[r²SCAN with HSE06 band edges] Au2(Se2O5)(SeO3)2 (C2/c), interstitial H (remark: further charges may be stable): N_unpaired (q = +1) = 0.00, N_unpaired (q = 0) = 1
[r2SCAN] half-Heusler MgCuBi (F-43m), (110) slab, outermost layer MgCuBi, subsurface MgCuBi: mean in-plane tensile surface stress = 1.2 N/m